Relaxed structures from a DFT study of In on Si's site next to interstitial Ni in Si (Fd-3m)

They can include metastable forms and reference structures, such as a clean host or a free molecule. Learned potentials proposed many of the starting structures, and made any amorphous part.

A periodic cell (InNiSi215, charge -1), relaxed in HSE06:
217
Lattice="16.3327 0 0 0 0 16.3327 0 -16.3327 0" pbc="T T T"
Si 0.678 -15.656 0.674
Si 6.132 -15.65 0.691
Si 11.567 -15.646 0.687
Si 3.404 -12.929 0.684
Si 8.848 -12.928 0.679
Si 14.285 -12.928 0.687
Si 0.682 -10.194 0.695
Si 6.124 -10.208 0.681
Si 11.567 -10.21 0.679
Si 3.403 -7.485 0.68
Si 8.846 -7.485 0.681
Si 14.288 -7.493 0.691
Si 0.681 -4.765 0.679
Si 6.123 -4.764 0.68
Si 11.568 -4.765 0.684
Si 3.404 -2.042 0.679
Si 8.833 -2.043 0.694
Si 14.295 -2.039 0.673
Si 4.764 -14.289 2.043
Si 10.205 -14.287 2.044
Si 15.652 -14.293 2.039
Si 2.042 -11.569 2.044
Si 7.486 -11.568 2.041
Si 12.926 -11.566 2.044
Si 4.763 -8.847 2.042
Si 10.207 -8.847 2.041
Si 15.651 -8.842 2.046
Si 2.042 -6.124 2.041
Si 7.486 -6.124 2.042
Si 12.928 -6.126 2.043
Si 4.763 -3.404 2.041
Si 10.207 -3.403 2.044
Si 15.652 -3.403 2.038
Si 2.042 -0.681 2.038
Si 7.481 -0.68 2.046
Si 12.932 -0.681 2.039
Si 3.404 -15.653 3.4
Si 14.291 -15.652 3.402
Si 8.837 -15.65 3.395
Si 0.68 -12.931 3.401
Si 6.124 -12.929 3.403
Si 11.566 -12.928 3.404
Si 3.403 -10.209 3.404
Si 8.846 -10.208 3.403
Si 14.288 -10.198 3.395
Si 0.682 -7.49 3.398
Si 6.125 -7.486 3.403
Si 11.567 -7.486 3.403
Si 3.403 -4.764 3.402
Si 8.847 -4.764 3.404
Si 14.291 -4.765 3.4
Si 0.683 -2.044 3.4
Si 6.129 -2.044 3.398
Si 11.57 -2.041 3.401
Si 15.65 -11.552 4.745
Si 10.19 -0.679 4.745
Si 2.041 -14.296 4.763
Si 7.484 -14.289 4.763
Si 12.928 -14.289 4.761
Si 4.763 -11.57 4.764
Si 10.207 -11.568 4.766
Si 2.042 -8.848 4.764
Si 7.486 -8.847 4.764
Si 12.928 -8.845 4.763
Si 4.764 -6.125 4.764
Si 10.209 -6.124 4.764
Si 15.653 -6.138 4.75
Si 2.044 -3.405 4.762
Si 7.486 -3.404 4.764
Si 12.934 -3.402 4.763
Si 4.777 -0.681 4.75
Si 15.654 -0.683 4.76
Si 0.683 -15.658 6.124
Si 6.128 -15.653 6.123
Si 11.543 -15.655 6.098
Si 3.403 -12.934 6.124
Si 8.844 -12.929 6.124
Si 14.294 -12.904 6.098
Si 0.681 -10.21 6.123
Si 6.123 -10.209 6.124
Si 11.568 -10.205 6.124
Si 3.403 -7.487 6.124
Si 8.847 -7.485 6.124
Si 14.292 -7.489 6.123
Si 0.677 -4.785 6.104
Si 6.126 -4.764 6.124
Si 11.573 -4.764 6.124
Si 3.424 -2.038 6.103
Si 8.848 -2.042 6.123
Si 14.297 -2.045 6.124
Si 15.645 -14.263 7.442
Si 12.902 -0.673 7.442
Si 4.765 -14.296 7.487
Si 10.204 -14.288 7.484
Si 2.041 -11.574 7.487
Si 7.484 -11.569 7.486
Si 12.927 -11.565 7.484
Si 15.652 -8.85 7.486
Si 4.763 -8.848 7.485
Si 10.207 -8.845 7.486
Si 2.044 -6.126 7.484
Si 7.486 -6.124 7.485
Si 12.934 -6.126 7.487
Si 4.765 -3.405 7.484
Si 10.213 -3.402 7.487
Si 15.67 -3.427 7.462
Si 2.065 -0.698 7.462
Si 7.489 -0.681 7.486
Si 14.196 -15.557 8.722
Si 3.404 -15.658 8.844
Si 8.854 -15.656 8.849
Si 0.685 -12.947 8.842
Si 6.126 -12.931 8.847
Si 11.518 -12.88 8.849
Si 3.404 -10.21 8.846
Si 8.833 -10.194 8.845
Si 14.295 -10.215 8.849
Si 0.683 -7.489 8.845
Si 6.129 -7.49 8.845
Si 11.57 -7.487 8.848
Si 8.848 -4.765 8.846
Si 14.297 -4.765 8.844
Si 0.755 -2.116 8.772
Si 6.128 -2.044 8.845
Si 11.586 -2.047 8.842
Si 3.424 -4.785 8.85
Si 12.888 -14.249 10.132
Si 2.086 -14.263 10.215
Si 7.489 -14.293 10.208
Si 4.783 -11.552 10.21
Si 15.659 -11.588 10.201
Si 10.178 -11.539 10.22
Si 2.042 -8.85 10.208
Si 7.481 -8.842 10.209
Si 12.932 -8.85 10.208
Si 4.777 -6.138 10.207
Si 10.19 -6.144 10.21
Si 15.654 -6.128 10.206
Si 2.065 -3.427 10.191
Si 7.489 -3.403 10.208
Si 12.902 -3.447 10.215
Si 4.767 -0.683 10.206
Si 10.227 -0.688 10.201
In 15.629 -0.657 10.231
Si 6.126 -15.652 11.569
Si 11.56 -15.653 11.568
Si 3.43 -12.904 11.566
Si 8.84 -12.928 11.575
Si 14.292 -12.921 11.568
Si 0.678 -10.215 11.565
Si 6.132 -10.198 11.572
Si 11.567 -10.201 11.575
Si 3.404 -7.489 11.569
Si 8.837 -7.493 11.572
Si 14.291 -7.487 11.569
Si 0.683 -4.765 11.563
Si 6.128 -4.765 11.569
Si 11.543 -4.791 11.566
Si 3.404 -2.045 11.563
Si 8.854 -2.039 11.565
Si 0.805 -15.557 11.664
Si 14.196 -2.167 11.664
Ni 13.846 -15.207 12.014
Si 4.766 -14.289 12.932
Si 10.206 -14.294 12.927
Si 2.043 -11.565 12.933
Si 7.483 -11.566 12.934
Si 12.933 -11.567 12.927
Si 4.764 -8.845 12.932
Si 10.205 -8.844 12.934
Si 15.652 -8.85 12.928
Si 2.041 -6.126 12.926
Si 7.484 -6.126 12.932
Si 12.928 -6.127 12.932
Si 4.765 -3.402 12.926
Si 10.204 -3.404 12.933
Si 7.489 -0.681 12.928
Si 15.728 -14.249 12.972
Si 15.645 -3.447 12.958
Si 12.888 -0.757 12.972
Si 2.086 -0.673 12.958
Si 3.43 -15.655 14.317
Si 14.292 -15.653 14.3
Si 8.84 -15.646 14.293
Si 0.678 -12.88 14.342
Si 6.123 -12.928 14.294
Si 11.575 -12.937 14.285
Si 3.404 -10.205 14.292
Si 8.848 -10.21 14.293
Si 14.285 -10.201 14.293
Si 0.68 -7.487 14.29
Si 6.124 -7.486 14.293
Si 11.566 -7.484 14.294
Si 3.403 -4.764 14.287
Si 8.844 -4.765 14.292
Si 14.294 -4.791 14.317
Si 0.685 -2.047 14.274
Si 6.126 -2.041 14.29
Si 11.518 -2.039 14.342
Si 10.213 -11.574 15.647
Si 2.041 -3.402 15.647
Si 15.659 -0.688 15.633
Si 2.043 -14.288 15.656
Si 7.483 -14.287 15.655
Si 12.933 -14.294 15.654
Si 4.762 -11.568 15.653
Si 15.64 -11.539 15.683
Si 2.042 -8.845 15.653
Si 7.486 -8.847 15.653
Si 12.926 -8.844 15.655
Si 4.763 -6.124 15.651
Si 10.207 -6.123 15.653
Si 15.65 -6.144 15.67
Si 7.484 -3.403 15.653
Si 12.927 -3.404 15.656
Si 4.783 -0.679 15.67
Si 10.178 -0.669 15.683

A periodic cell (InNiSi215, charge +1), relaxed in HSE06:
217
Lattice="16.3327 0 0 0 0 16.3327 0 -16.3327 0" pbc="T T T"
In 6.131 -15.648 0.447
Si 3.442 -12.974 0.636
Si 8.803 -2.003 0.636
Si 0.661 -15.662 0.669
Si 11.573 -15.648 0.681
Si 8.905 -12.872 0.685
Si 14.294 -12.93 0.684
Si 0.695 -10.229 0.681
Si 6.129 -10.204 0.681
Si 11.594 -10.183 0.685
Si 3.399 -7.494 0.678
Si 8.847 -7.483 0.684
Si 14.289 -7.488 0.683
Si 0.653 -4.791 0.679
Si 6.115 -4.784 0.669
Si 11.548 -4.749 0.681
Si 3.35 -2.094 0.67
Si 14.283 -2.046 0.678
Si 10.22 -14.284 2.041
Si 15.653 -14.297 2.043
Si 2.076 -11.602 2.04
Si 7.494 -11.557 2.041
Si 12.935 -11.567 2.043
Si 15.657 -8.86 2.041
Si 4.766 -8.847 2.04
Si 10.21 -8.842 2.043
Si 2.028 -6.142 2.036
Si 7.48 -6.124 2.043
Si 12.917 -6.12 2.041
Si 4.736 -3.444 2.021
Si 10.175 -3.369 2.041
Si 15.635 -3.416 2.036
Si 2.001 -0.708 2.021
Si 12.93 -0.679 2.04
Si 4.661 -14.189 2.262
Si 7.588 -0.784 2.262
Ni 5.508 -16.269 2.83
Si 3.299 -15.678 3.435
Si 14.29 -15.653 3.405
Si 0.701 -12.95 3.401
Si 11.575 -12.926 3.409
Si 3.413 -10.213 3.402
Si 8.851 -10.202 3.409
Si 14.297 -10.213 3.404
Si 0.675 -7.497 3.403
Si 6.125 -7.487 3.405
Si 11.564 -7.48 3.404
Si 3.387 -4.788 3.401
Si 14.28 -4.769 3.403
Si 8.827 -4.744 3.401
Si 0.657 -2.057 3.401
Si 6.099 -2.146 3.435
Si 11.564 -2.032 3.402
Si 8.906 -15.629 3.472
Si 6.148 -12.871 3.472
Si 2.026 -14.282 4.839
Si 7.493 -14.284 4.801
Si 12.939 -14.287 4.768
Si 10.211 -11.566 4.767
Si 15.667 -11.573 4.761
Si 4.771 -11.524 4.81
Si 2.041 -8.854 4.76
Si 7.491 -8.839 4.768
Si 12.932 -8.845 4.761
Si 4.761 -6.132 4.766
Si 10.204 -6.11 4.761
Si 15.645 -6.132 4.759
Si 2.025 -3.42 4.75
Si 7.495 -3.419 4.839
Si 12.923 -3.403 4.76
Si 10.253 -0.673 4.81
Si 15.645 -0.684 4.766
Si 4.762 -0.682 4.868
Si 3.423 -12.918 6.149
Si 8.859 -12.918 6.147
Si 14.302 -12.927 6.123
Si 0.685 -10.211 6.125
Si 11.574 -10.204 6.124
Si 3.4 -7.494 6.123
Si 8.85 -7.475 6.123
Si 14.289 -7.488 6.125
Si 0.67 -4.774 6.123
Si 11.566 -4.759 6.125
Si 3.369 -2.075 6.139
Si 8.859 -2.021 6.149
Si 14.284 -2.044 6.123
Si 0.661 -15.666 6.151
Si 6.141 -15.636 6.179
Si 11.597 -15.639 6.155
Si 6.139 -10.18 6.155
Si 6.111 -4.784 6.151
Si 4.764 -14.28 7.521
Si 10.219 -14.284 7.501
Si 15.647 -14.288 7.497
Si 2.04 -11.564 7.496
Si 7.494 -11.558 7.501
Si 12.939 -11.564 7.481
Si 4.761 -8.838 7.498
Si 10.213 -8.838 7.481
Si 15.652 -8.849 7.484
Si 2.035 -6.134 7.48
Si 7.489 -6.131 7.497
Si 12.928 -6.125 7.484
Si 4.759 -3.412 7.501
Si 10.213 -3.404 7.496
Si 15.643 -3.409 7.48
Si 2.032 -0.685 7.501
Si 7.498 -0.68 7.521
Si 12.939 -0.684 7.498
Si 14.292 -15.653 8.847
Si 11.583 -12.92 8.849
Si 8.857 -10.194 8.849
Si 14.295 -10.207 8.848
Si 0.678 -7.491 8.847
Si 6.124 -7.485 8.846
Si 11.57 -7.483 8.848
Si 3.39 -4.777 8.848
Si 14.286 -4.766 8.847
Si 0.668 -2.055 8.848
Si 3.398 -15.657 8.856
Si 8.859 -15.642 8.863
Si 0.682 -12.931 8.851
Si 6.135 -12.918 8.863
Si 3.404 -10.207 8.853
Si 8.847 -4.762 8.851
Si 6.12 -2.046 8.856
Si 11.571 -2.041 8.853
Si 2.038 -14.293 10.212
Si 7.494 -14.283 10.216
Si 12.946 -14.285 10.201
Si 4.764 -11.564 10.215
Si 10.222 -11.555 10.202
Si 15.655 -11.568 10.21
Si 2.039 -8.85 10.211
Si 7.492 -8.831 10.201
Si 12.932 -8.845 10.207
Si 4.757 -6.141 10.198
Si 10.209 -6.122 10.21
Si 15.648 -6.129 10.206
Si 2.027 -3.417 10.203
Si 7.484 -3.407 10.212
Si 12.927 -3.406 10.211
Si 4.759 -0.685 10.211
Si 10.213 -0.68 10.215
Si 15.637 -0.687 10.198
Si 0.654 -15.656 11.545
Si 11.593 -15.649 11.549
Si 6.128 -10.184 11.549
Si 6.121 -4.791 11.545
Si 6.126 -15.652 11.561
Si 3.406 -12.934 11.571
Si 8.862 -12.915 11.557
Si 14.297 -12.927 11.572
Si 0.682 -10.212 11.572
Si 11.576 -10.201 11.574
Si 3.398 -7.492 11.57
Si 8.85 -7.48 11.572
Si 14.29 -7.487 11.57
Si 0.671 -4.773 11.572
Si 11.565 -4.762 11.572
Si 3.389 -2.055 11.553
Si 8.843 -2.038 11.571
Si 14.285 -2.046 11.57
Si 4.77 -14.299 12.927
Si 10.247 -14.277 12.89
Si 15.652 -14.296 12.93
Si 2.045 -11.576 12.932
Si 12.938 -11.564 12.931
Si 7.5 -11.53 12.89
Si 15.653 -8.851 12.929
Si 4.765 -8.85 12.928
Si 10.213 -8.839 12.931
Si 2.033 -6.136 12.93
Si 7.481 -6.125 12.93
Si 12.926 -6.125 12.929
Si 4.748 -3.446 12.883
Si 10.201 -3.4 12.932
Si 15.641 -3.411 12.93
Si 1.998 -0.696 12.883
Si 7.478 -0.674 12.927
Si 12.927 -0.68 12.928
Si 3.354 -15.678 14.221
Si 8.889 -15.629 14.23
Si 6.148 -12.888 14.23
Si 6.099 -2.09 14.221
Si 14.286 -15.653 14.288
Si 0.686 -12.938 14.293
Si 11.578 -12.922 14.291
Si 3.407 -10.217 14.29
Si 8.855 -10.199 14.291
Si 14.298 -10.207 14.295
Si 0.676 -7.497 14.293
Si 6.124 -7.491 14.288
Si 11.57 -7.479 14.295
Si 3.392 -4.775 14.285
Si 8.839 -4.758 14.293
Si 14.28 -4.768 14.293
Si 0.67 -2.052 14.285
Si 11.56 -2.038 14.29
Si 7.644 -14.133 15.528
Si 4.612 -0.832 15.508
Si 2.043 -14.328 15.638
Si 4.793 -11.573 15.637
Si 4.754 -6.138 15.641
Si 15.637 -6.14 15.649
Si 2.001 -3.444 15.648
Si 7.449 -3.402 15.638
Si 10.205 -0.651 15.637
Si 15.639 -0.691 15.641
Si 12.934 -14.288 15.651
Si 15.658 -11.577 15.653
Si 10.249 -11.529 15.653
Si 2.044 -8.859 15.651
Si 7.489 -8.843 15.651
Si 12.941 -8.836 15.65
Si 10.2 -6.119 15.653
Si 12.918 -3.401 15.651

A periodic cell (InNiSi215, net moment 1 μB), relaxed in HSE06:
217
Lattice="16.3327 0 0 0 0 16.3327 0 -16.3327 0" pbc="T T T"
In 6.153 -15.625 0.497
Si 0.666 -15.659 0.673
Si 11.57 -15.652 0.68
Si 3.394 -12.935 0.657
Si 8.902 -12.876 0.681
Si 14.293 -12.931 0.683
Si 0.677 -10.209 0.682
Si 6.126 -10.208 0.68
Si 11.595 -10.183 0.683
Si 3.4 -7.493 0.679
Si 8.847 -7.485 0.683
Si 14.293 -7.485 0.682
Si 0.661 -4.785 0.679
Si 6.119 -4.779 0.673
Si 11.568 -4.768 0.682
Si 3.369 -2.076 0.674
Si 8.843 -2.051 0.657
Si 14.285 -2.046 0.679
Si 10.213 -14.29 2.041
Si 15.653 -14.294 2.044
Si 2.044 -11.573 2.034
Si 7.488 -11.565 2.041
Si 12.933 -11.568 2.043
Si 4.764 -8.849 2.041
Si 10.21 -8.845 2.043
Si 15.649 -8.85 2.041
Si 2.032 -6.137 2.038
Si 7.484 -6.124 2.044
Si 12.928 -6.129 2.041
Si 4.752 -3.428 2.031
Si 10.205 -3.401 2.034
Si 15.641 -3.413 2.038
Si 2.017 -0.693 2.031
Si 12.929 -0.681 2.041
Si 4.659 -14.182 2.18
Si 7.596 -0.786 2.18
Ni 5.518 -16.26 2.857
Si 8.895 -15.655 3.449
Si 14.29 -15.653 3.404
Si 3.305 -15.642 3.437
Si 0.689 -12.937 3.405
Si 6.123 -12.883 3.449
Si 11.572 -12.93 3.405
Si 3.405 -10.211 3.402
Si 8.848 -10.206 3.405
Si 14.293 -10.21 3.405
Si 0.676 -7.493 3.404
Si 6.125 -7.488 3.404
Si 11.568 -7.485 3.405
Si 3.396 -4.781 3.399
Si 8.841 -4.756 3.405
Si 14.285 -4.769 3.404
Si 6.136 -2.14 3.437
Si 0.664 -2.049 3.399
Si 11.566 -2.041 3.402
Si 2.026 -3.419 4.749
Si 2.017 -14.279 4.827
Si 7.481 -14.297 4.771
Si 12.935 -14.289 4.767
Si 10.207 -11.571 4.765
Si 15.658 -11.57 4.762
Si 4.771 -11.532 4.799
Si 2.041 -8.851 4.761
Si 7.489 -8.843 4.767
Si 12.929 -8.849 4.763
Si 4.763 -6.13 4.766
Si 10.208 -6.119 4.762
Si 15.646 -6.131 4.762
Si 7.499 -3.428 4.827
Si 12.926 -3.404 4.761
Si 10.246 -0.675 4.799
Si 15.647 -0.682 4.766
Si 4.756 -0.689 4.856
Si 0.659 -15.657 6.15
Si 11.593 -15.647 6.149
Si 3.416 -12.917 6.144
Si 8.846 -12.932 6.129
Si 14.296 -12.928 6.124
Si 0.682 -10.209 6.125
Si 6.131 -10.185 6.149
Si 11.569 -10.209 6.123
Si 3.401 -7.491 6.124
Si 8.85 -7.482 6.124
Si 14.288 -7.49 6.126
Si 0.673 -4.773 6.124
Si 6.121 -4.787 6.15
Si 11.569 -4.763 6.125
Si 3.37 -2.075 6.137
Si 8.861 -2.03 6.144
Si 14.287 -2.044 6.124
Si 6.136 -15.642 6.17
Si 4.764 -14.281 7.512
Si 10.213 -14.288 7.491
Si 15.643 -14.289 7.498
Si 2.04 -11.564 7.494
Si 7.49 -11.565 7.491
Si 12.933 -11.567 7.483
Si 4.762 -8.839 7.497
Si 10.211 -8.844 7.483
Si 15.652 -8.849 7.485
Si 2.038 -6.131 7.482
Si 7.489 -6.135 7.498
Si 12.929 -6.126 7.485
Si 4.762 -3.412 7.496
Si 10.214 -3.405 7.494
Si 15.647 -3.407 7.482
Si 2.033 -0.683 7.495
Si 7.497 -0.681 7.512
Si 12.939 -0.684 7.497
Si 14.291 -15.653 8.847
Si 11.575 -12.925 8.846
Si 8.853 -10.203 8.846
Si 14.292 -10.208 8.847
Si 0.679 -7.489 8.848
Si 6.125 -7.487 8.847
Si 11.569 -7.485 8.847
Si 3.395 -4.773 8.848
Si 14.289 -4.766 8.848
Si 0.672 -2.05 8.848
Si 3.4 -15.655 8.853
Si 8.857 -15.647 8.86
Si 0.681 -12.93 8.85
Si 6.131 -12.921 8.86
Si 3.402 -10.206 8.853
Si 8.848 -4.764 8.85
Si 6.122 -2.045 8.853
Si 11.572 -2.043 8.853
Si 2.038 -14.293 10.211
Si 7.491 -14.286 10.214
Si 12.942 -14.288 10.198
Si 4.764 -11.564 10.214
Si 10.215 -11.562 10.203
Si 15.654 -11.569 10.209
Si 2.039 -8.848 10.211
Si 7.49 -8.836 10.198
Si 12.931 -8.847 10.208
Si 4.76 -6.139 10.199
Si 10.209 -6.124 10.209
Si 15.65 -6.128 10.207
Si 2.034 -3.411 10.205
Si 7.485 -3.407 10.211
Si 12.93 -3.406 10.211
Si 4.761 -0.684 10.211
Si 10.214 -0.682 10.214
Si 15.639 -0.686 10.199
Si 0.656 -15.655 11.547
Si 11.593 -15.651 11.55
Si 6.127 -10.185 11.55
Si 6.123 -4.789 11.547
Si 6.126 -15.652 11.565
Si 3.407 -12.935 11.572
Si 8.857 -12.921 11.563
Si 14.293 -12.928 11.569
Si 0.682 -10.211 11.571
Si 11.572 -10.206 11.571
Si 3.399 -7.489 11.571
Si 8.85 -7.484 11.569
Si 14.291 -7.487 11.57
Si 0.676 -4.769 11.571
Si 11.567 -4.763 11.571
Si 3.394 -2.051 11.56
Si 8.843 -2.039 11.572
Si 14.289 -2.046 11.571
Si 4.769 -14.298 12.932
Si 10.246 -14.286 12.894
Si 15.649 -14.294 12.928
Si 2.043 -11.575 12.931
Si 12.935 -11.566 12.93
Si 7.492 -11.532 12.894
Si 4.763 -8.848 12.929
Si 10.211 -8.843 12.93
Si 15.653 -8.85 12.929
Si 2.037 -6.13 12.931
Si 7.484 -6.128 12.928
Si 12.928 -6.125 12.929
Si 4.758 -3.441 12.891
Si 10.203 -3.402 12.931
Si 15.648 -3.408 12.931
Si 2.004 -0.688 12.891
Si 7.48 -0.676 12.932
Si 12.93 -0.682 12.929
Si 3.361 -15.676 14.237
Si 8.89 -15.633 14.24
Si 6.145 -12.888 14.24
Si 6.101 -2.084 14.237
Si 14.288 -15.654 14.289
Si 0.682 -12.937 14.292
Si 11.576 -12.925 14.291
Si 3.406 -10.214 14.291
Si 8.853 -10.202 14.291
Si 14.295 -10.208 14.292
Si 0.679 -7.492 14.292
Si 6.124 -7.49 14.289
Si 11.57 -7.483 14.292
Si 3.397 -4.769 14.289
Si 8.841 -4.763 14.292
Si 14.286 -4.766 14.292
Si 0.676 -2.048 14.289
Si 11.564 -2.04 14.291
Si 7.641 -14.137 15.522
Si 4.64 -0.805 15.524
Si 2.04 -14.316 15.64
Si 4.778 -11.575 15.644
Si 12.943 -8.835 15.65
Si 4.758 -6.134 15.645
Si 15.643 -6.135 15.649
Si 7.462 -3.405 15.64
Si 10.203 -0.667 15.644
Si 15.644 -0.688 15.645
Si 12.932 -14.29 15.653
Si 15.654 -11.573 15.652
Si 10.248 -11.53 15.655
Si 2.041 -8.854 15.651
Si 7.487 -8.846 15.653
Si 10.205 -6.124 15.652
Si 2.014 -3.431 15.657
Si 12.923 -3.404 15.651

A periodic cell (InNiSi215, charge -1), relaxed in HSE06:
217
Lattice="16.3327 0 0 0 0 16.3327 0 -16.3327 0" pbc="T T T"
In 6.177 -15.6 0.529
Si 0.671 -15.658 0.676
Si 11.566 -15.653 0.68
Si 3.387 -12.936 0.687
Si 8.902 -12.876 0.676
Si 14.293 -12.93 0.683
Si 0.671 -10.199 0.682
Si 6.125 -10.212 0.68
Si 11.597 -10.181 0.681
Si 3.401 -7.491 0.678
Si 8.847 -7.484 0.683
Si 14.296 -7.482 0.681
Si 0.667 -4.779 0.678
Si 6.12 -4.774 0.676
Si 11.579 -4.774 0.682
Si 3.381 -2.064 0.681
Si 8.842 -2.059 0.687
Si 14.287 -2.044 0.678
Si 10.209 -14.29 2.043
Si 15.656 -14.291 2.044
Si 2.032 -11.562 2.03
Si 7.488 -11.569 2.043
Si 12.934 -11.566 2.043
Si 4.764 -8.849 2.041
Si 10.212 -8.844 2.043
Si 15.647 -8.844 2.041
Si 2.035 -6.134 2.039
Si 7.487 -6.122 2.044
Si 12.934 -6.131 2.041
Si 4.763 -3.42 2.041
Si 10.216 -3.414 2.03
Si 15.644 -3.41 2.039
Si 2.025 -0.682 2.041
Si 12.929 -0.681 2.041
Si 4.683 -14.208 2.138
Si 7.569 -0.762 2.138
Ni 5.409 -0.037 2.829
Si 8.879 -15.664 3.429
Si 14.291 -15.652 3.402
Si 3.328 -15.646 3.448
Si 0.687 -12.928 3.406
Si 6.114 -12.899 3.429
Si 11.571 -12.93 3.401
Si 3.403 -10.212 3.4
Si 8.848 -10.207 3.401
Si 14.292 -10.207 3.404
Si 0.677 -7.491 3.403
Si 6.126 -7.486 3.402
Si 11.57 -7.486 3.404
Si 3.399 -4.776 3.396
Si 8.85 -4.758 3.406
Si 14.287 -4.768 3.403
Si 6.132 -2.117 3.448
Si 0.669 -2.046 3.396
Si 11.565 -2.042 3.4
Si 2.027 -14.279 4.803
Si 7.473 -14.305 4.758
Si 12.934 -14.288 4.765
Si 10.205 -11.573 4.764
Si 15.655 -11.568 4.762
Si 4.774 -11.541 4.787
Si 2.043 -8.849 4.761
Si 7.489 -8.844 4.765
Si 12.929 -8.849 4.763
Si 4.765 -6.126 4.765
Si 10.21 -6.123 4.762
Si 15.649 -6.129 4.763
Si 2.03 -3.415 4.751
Si 7.499 -3.418 4.803
Si 12.929 -3.402 4.761
Si 10.237 -0.671 4.787
Si 15.652 -0.68 4.765
Si 4.754 -0.692 4.857
Si 0.67 -15.651 6.141
Si 11.589 -15.65 6.142
Si 3.415 -12.92 6.136
Si 8.838 -12.939 6.12
Si 14.295 -12.927 6.124
Si 0.683 -10.208 6.124
Si 6.128 -10.189 6.142
Si 11.568 -10.21 6.123
Si 3.403 -7.488 6.123
Si 8.85 -7.483 6.124
Si 14.289 -7.489 6.125
Si 0.676 -4.769 6.123
Si 6.127 -4.775 6.141
Si 11.57 -4.762 6.124
Si 3.378 -2.068 6.131
Si 8.857 -2.03 6.136
Si 14.29 -2.042 6.123
Si 6.13 -15.648 6.166
Si 4.768 -14.28 7.507
Si 10.21 -14.289 7.486
Si 15.648 -14.29 7.492
Si 2.044 -11.566 7.489
Si 7.489 -11.568 7.486
Si 12.932 -11.567 7.483
Si 4.764 -8.84 7.493
Si 10.211 -8.845 7.483
Si 15.654 -8.848 7.485
Si 2.041 -6.127 7.483
Si 7.488 -6.13 7.492
Si 12.93 -6.124 7.485
Si 4.759 -3.41 7.49
Si 10.212 -3.401 7.489
Si 15.651 -3.404 7.483
Si 2.035 -0.686 7.49
Si 7.497 -0.677 7.507
Si 12.938 -0.681 7.493
Si 3.401 -15.655 8.848
Si 14.293 -15.652 8.843
Si 0.684 -12.929 8.847
Si 11.572 -12.927 8.843
Si 8.851 -10.206 8.843
Si 14.293 -10.208 8.847
Si 0.681 -7.487 8.847
Si 6.126 -7.485 8.843
Si 11.57 -7.485 8.847
Si 3.4 -4.771 8.85
Si 8.849 -4.762 8.847
Si 14.291 -4.764 8.847
Si 0.674 -2.045 8.85
Si 6.123 -2.044 8.848
Si 8.858 -15.649 8.859
Si 6.129 -12.92 8.859
Si 3.403 -10.206 8.85
Si 11.572 -2.042 8.85
Si 2.041 -14.292 10.208
Si 7.491 -14.287 10.213
Si 12.944 -14.287 10.195
Si 4.765 -11.562 10.214
Si 10.213 -11.565 10.203
Si 15.656 -11.568 10.208
Si 2.042 -8.847 10.211
Si 7.49 -8.834 10.195
Si 12.932 -8.846 10.207
Si 4.762 -6.14 10.2
Si 10.209 -6.122 10.208
Si 15.653 -6.125 10.207
Si 2.038 -3.407 10.205
Si 7.486 -3.404 10.208
Si 12.931 -3.403 10.211
Si 4.763 -0.683 10.209
Si 10.215 -0.681 10.214
Si 15.638 -0.683 10.2
Si 0.659 -15.653 11.548
Si 11.597 -15.651 11.548
Si 6.127 -10.18 11.548
Si 6.125 -4.786 11.548
Si 6.126 -15.652 11.568
Si 3.409 -12.935 11.574
Si 8.855 -12.923 11.566
Si 14.295 -12.928 11.567
Si 0.685 -10.211 11.571
Si 11.571 -10.206 11.569
Si 3.402 -7.488 11.573
Si 8.85 -7.483 11.567
Si 14.292 -7.486 11.569
Si 0.68 -4.765 11.57
Si 11.567 -4.761 11.571
Si 3.398 -2.048 11.563
Si 8.843 -2.037 11.574
Si 14.29 -2.043 11.573
Si 4.77 -14.296 12.937
Si 10.247 -14.29 12.894
Si 15.651 -14.292 12.929
Si 2.045 -11.574 12.933
Si 12.935 -11.566 12.928
Si 7.488 -11.531 12.894
Si 4.764 -8.849 12.932
Si 10.211 -8.842 12.928
Si 15.655 -8.848 12.928
Si 2.041 -6.126 12.931
Si 7.486 -6.127 12.929
Si 12.93 -6.123 12.928
Si 4.764 -3.436 12.895
Si 10.204 -3.4 12.933
Si 15.652 -3.404 12.931
Si 2.01 -0.681 12.895
Si 7.481 -0.676 12.937
Si 12.929 -0.681 12.932
Si 3.367 -15.676 14.249
Si 8.893 -15.633 14.246
Si 6.145 -12.885 14.246
Si 6.102 -2.078 14.249
Si 14.289 -15.653 14.29
Si 0.685 -12.937 14.295
Si 11.576 -12.925 14.289
Si 3.409 -10.217 14.297
Si 8.852 -10.201 14.289
Si 14.296 -10.207 14.29
Si 0.682 -7.488 14.29
Si 6.125 -7.489 14.29
Si 11.571 -7.482 14.29
Si 3.4 -4.764 14.29
Si 8.841 -4.76 14.295
Si 14.29 -4.764 14.29
Si 0.681 -2.045 14.29
Si 11.561 -2.036 14.297
Si 7.642 -14.136 15.517
Si 4.663 -0.783 15.542
Si 2.045 -14.308 15.648
Si 2.041 -8.851 15.65
Si 12.946 -8.832 15.649
Si 4.761 -6.131 15.647
Si 15.647 -6.13 15.649
Si 7.469 -3.4 15.648
Si 12.927 -3.404 15.65
Si 15.647 -0.684 15.647
Si 12.931 -14.291 15.654
Si 4.768 -11.584 15.656
Si 15.654 -11.57 15.652
Si 10.248 -11.529 15.654
Si 7.487 -8.847 15.654
Si 10.207 -6.123 15.652
Si 2.025 -3.42 15.662
Si 10.194 -0.677 15.656
